Calculated properties

Q: What does BEEF-vdW give for Ti3Ru (space group #63)?
A: The ΔHf is -0.36 eV/atom.

Task: estimate the PET-MAD-S 1.6 (machine-learned potential) result for Ag2PbI4 (space group #12).
Answer: ΔHf -0.61 eV/atom

Q: What does PET-OMAD-S (machine-learned potential) give for Mo3IrRuAl3 (space group #156)?
A: The ΔHf is -0.25 eV/atom.

Task: estimate the BEEF-vdW result for Zn3GaAlS6 (space group #160).
Answer: ΔHf -0.82 eV/atom

Task: estimate the DFT (PBEsol) result for Sr2SnO3F2 (space group P4/nmm).
Answer: ΔHf -2.82 eV/atom

Q: What does MS2 give for RbK4AuP2 (space group R-3m) (remark: doubtful: it includes the strain energy of another functional's geometry)?
A: The ΔHf is -0.37 eV/atom.

Task: estimate the MS1 result for Ti7InN2 (space group #225).
Answer: ΔHf -0.85 eV/atom

Q: What does DFT (PBEsol) give for In2Al3P2Sb3 (space group #160)?
A: The ΔHf is -0.15 eV/atom.

Q: What does TPSS give for ordered Si0.875Ge0.125 (space group #215) (remark: doubtful: it includes the strain energy of another functional's geometry)?
A: The ΔHf is 0.01 eV/atom.

Task: estimate the r2SCAN+rVV10 result for La2Co2AlSi (space group P4mm).
Answer: ΔHf -0.46 eV/atom

Q: What does r2SCAN meta-GGA give for MoPt2Ag (space group #123)?
A: The ΔHf is -0.24 eV/atom.

Q: What does vdW-DF3-opt2 give for ZrTi2S5Se (space group #156)?
A: The ΔHf is -1.50 eV/atom.

Task: estimate the DFT (PBEsol) result for SrP4 (space group #14).
Answer: ΔHf -0.47 eV/atom

Q: What does r2SCAN meta-GGA give for BaCa4Mg (space group #123)?
A: The ΔHf is 0.00 eV/atom.

Q: What does PET-OMat-S (machine-learned potential) give for Mn2IrSn (space group #216) (remark: not the ground state)?
A: The ΔHf is -0.05 eV/atom.

Q: What does HSE06 hybrid DFT give for TaNb3B3C (space group #8)?
A: The ΔHf is -0.69 eV/atom.

Q: What does DFT (PBEsol) give for Pb3S2Se (space group #71)?
A: The ΔHf is -0.54 eV/atom.

Task: estimate the PET-OMAD-S (machine-learned potential) result for MgBe2Se3 (space group #9).
Answer: ΔHf -0.91 eV/atom

Q: What does SCAN+rVV10 give for ordered In0.8Ga0.2Sb (space group #44) (remark: doubtful: it includes the strain energy of another functional's geometry)?
A: The ΔHf is -0.14 eV/atom.

Q: What does WC give for SnPtO4 (space group #109) (remark: doubtful: it includes the strain energy of another functional's geometry)?
A: The ΔHf is -1.10 eV/atom.

Task: estimate the r2SCAN meta-GGA result for SrCa2Te3 (space group #164).
Answer: ΔHf -1.96 eV/atom

Task: estimate the r2SCAN meta-GGA result for Ta2WN3 (space group #8).
Answer: ΔHf -0.95 eV/atom

Task: estimate the HSE06 hybrid DFT result for K2NbRuO6 (space group #225) (remark: doubtful: it includes the strain energy of another functional's geometry).
Answer: ΔHf -1.76 eV/atom

Task: estimate the HSE06 hybrid DFT result for KCaCO3F (space group #187).
Answer: ΔHf -2.54 eV/atom

Q: What does PBEsol+D3(BJ) give for KBaAs (space group #216)?
A: The ΔHf is -0.77 eV/atom.

Q: What does DFT (PBEsol) give for NiTiAl2 (space group P3m1)?
A: The ΔHf is -0.19 eV/atom.

Task: estimate the RPA@r2SCAN result for Hf2NbC3 (space group #164).
Answer: ΔHf -0.94 eV/atom

Q: What does PET-MAD-S 1.6 (machine-learned potential) give for BaSnF6 (space group #166)?
A: The ΔHf is -3.39 eV/atom.

Task: estimate the PET-OMat-S (machine-learned potential) result for HfNbMn2 (space group #123).
Answer: ΔHf -0.17 eV/atom

Task: estimate the DFT (PBEsol) result for LuInSe2 (space group Cm) (remark: doubtful: it relaxed to a cell whose proportions differ from the given one's by over 8%).
Answer: ΔHf -1.21 eV/atom

Q: What does r2SCAN+rVV10 give for Co3IrGeSi3 (space group #146)?
A: The ΔHf is -0.40 eV/atom.

Task: estimate the vdW-DF3-opt2 result for In4Al2As3Sb3 (space group #156) (remark: doubtful: it includes the strain energy of another functional's geometry).
Answer: ΔHf -0.13 eV/atom